DFT results

Task: estimate the DFT (r2SCAN) result for RbAlSi (space group P4/nmm).
Answer: nearest neighbours (Al–Si) 2.59 Å and nearest neighbours (Rb–Si) 3.43 Å

Task: estimate the r2SCAN+rVV10 result for TlMn2Se4 (space group P2/m).
Answer: nearest neighbours (Mn–Se) 2.52 Å and nearest neighbours (Tl–Se) 3.20 Å